DFT results

With OFR2, we obtain for Hf2 O8 Ti1 V1 in C222 a computed band gap of 0.0 eV. Calculations on Ag4 Au3 in Immm ([100] axis strained uniaxially by +2.25%) with PBEsol yield a volume of 17 Å³ per atom. Calculations on a sheet of BiOI with PBEsol yield a mean in-plane Young's modulus of the sheet of 87.17 N/m. Calculations on Ag1 Co8 Ni1 Pt2 in P2/m with optB88-vdW yield a density of states within about 0.4 eV of the Fermi level of 1.114 states/eV per atom, a spin polarisation near the Fermi level of -62.62 % and a largest spin moment on one atom of 1.682 μB. With mBEEF, we obtain for Ge1 Li2 Se4 Sn1 in I4̄2m (remark: doubtful: it relaxed to a cell whose proportions differ from the given one's by over 8%) a mean electron mass of 0.33 electron masses. With PBEsol, we obtain for La1 Mn2 N1 Sn2 in Cmmm (using the LaMn₂Ge₂N cell parameters) a mean distance to the nearest neighbour of 2.290 Å and a mean distance from the Sn site to its 5 nearest neighbours of 2.502 Å. In experiments on unstrained SiC (3C, F-43m), the smallest direct gap is 6.0 eV (298 K). Calculations on β-SiC (under biaxial strain of +1% in the (111) plane) with GLLB-SC yield a computed smallest direct gap of 5.487 eV. Calculations on Co1 Ge1 Y1 in P6₃/mmc with MACE-MPA-0 (machine-learned potential) (remark: without LO-TO splitting) yield a top optical phonon of 234 cm⁻¹. With PBEsol, we obtain for tetragonal SiS₂ in I4̄2d (P = 6 GPa) a mean electron mass of 0.37 electron masses. Measurements on unstrained SnO2 (P42/mnm) find a refractive index of 2.1. Calculations on alpha-PbO2-type SnO2 in Pbcn (+2.4% uniaxial strain along [001], other dimensions held) with PBEsol yield an onset of strong absorption (10 per μm) of 3.197 eV, a reflectance at 589 nm of 15.57 %, a refractive index at 589 nm of 2.281, an extinction coefficient at 589 nm of 0.202, a refractive index at 193 nm of 2.212 and an extinction coefficient at 193 nm of 0.874. As measured, unstrained Li2 O1 (Fm-3m) has a band gap of 8.0 eV (single crystal). Calculations on Li2 O1 in Pnma (biaxially strained by +3% in the (100) plane, cell otherwise fixed) with HSE06 yield a computed band gap of 6.8 eV. With PBEsol, we obtain for Ba1 Bi2 S6 in P3̄1m a computed smallest direct gap of 0.402 eV. Calculations on S4 Te4 V3 W1 in P6̄m2 with r2SCAN+D3(BJ) yield an energy of formation of -0.6 eV per atom. Measurements on unstrained MoTe2 (P63/mmc) find a band gap of 1.0 eV (single crystal, resistivity versus temperature). With r2SCAN0, we obtain for 2H-MoTe₂ in P6₃/mmc (+2.25% shear deformation between [11̄00] and [0001]) a computed band gap of 1.9 eV. With PBEsol, we obtain for Cr3BP in Cmcm a volume of 10 Å³ per atom. Calculations on Co2 Cu2 Mo1 Ti3 in P4mm with HSE06 yield a lowest optical phonon at the zone centre (negative if imaginary) of 118.4 cm⁻¹. With PET-MAD-S 1.6 (machine-learned potential), we obtain for Mg1 Si1 Sr1 in Pnma ([100] axis strained uniaxially by -2%) an energy relative to the unstrained cell of 2.956 meV/atom and a uniaxial stress, positive in tension of -1.852 GPa. With PBEsol, we obtain for CrRh2Pb in I4/mmm (+2% biaxial strain in the (001) plane, other dimensions held) a computed band gap of 0.0 eV. Calculations on Al1 In3 N1 Sb3 in P3m1 with HSE06 yield a lowest optical phonon at the zone centre (negative if imaginary) of 26.46 cm⁻¹. Calculations on Ca1 O5 Sr1 Te1 in P1 with RPA@r2SCAN yield an energy of formation of -2.3 eV per atom. With PBEsol, we obtain for B4 Ti3 V1 in Cm (uniaxial ε_[100] = +1.5%, ε_⊥ = 0) a density of states within about 0.2 eV of the Fermi level of 0.486 states/eV per atom, an energy relative to the unstrained cell of 2.494 meV/atom and a uniaxial stress, positive in tension of 6.432 GPa. With HSE06, we obtain for SnZrMoS6 in P3m1 a density of states within about 0.2 eV of the Fermi level of 0.167 states/eV per atom. Calculations on As1 O4 Tl3 in P4̄3n with HSE06 yield a computed band gap of 2.3 eV. Calculations on Al1 B1 N2 in P3m1 (under biaxial strain of +1.5% in the (0001) plane) with PBE0 yield a computed band gap of 6.4 eV. With r2SCAN, we obtain for BaMgAgGa in R3m (at 6 GPa) a change in volume of -12.24 %. With HSE06, we obtain for Ag1 Eu1 F1 Te1 in P4/nmm (using the EuAgSeF cell parameters) a computed band gap of 1.9 eV. Calculations on Hf3SnS7Se in P3m1 with r2SCAN+D3(BJ) yield a density of 5.832 g/cm³, a mean distance to the nearest neighbour of 2.553 Å, a lattice constant a of 3.645 Å, a lattice constant c of 23.70 Å and a mean distance from the Sn site to its 6 nearest neighbours of 2.565 Å. Calculations on Al5 Co1 Pt1 Ta1 in Pmm2 with MACE-MPA-0 (machine-learned potential) yield a bulk modulus of 160 GPa. With optB88-vdW, we obtain for Al2 Ca2 Li5 in P4/mmm (remark: doubtful: it includes the strain energy of another functional's geometry) an energy of formation of -0.1 eV per atom. Calculations on Al1 B1 Cu2 S4 in Aem2 with PBEsol yield a computed band gap of 1.0 eV. Calculations on MgInGaSiO6 in R3 with mBJ yield a mean electron mass of 0.39 electron masses. Calculations on Co3 Pd2 in P4/mmm with PBEsol (remark: without LO-TO splitting) yield a top optical phonon of 266 cm⁻¹.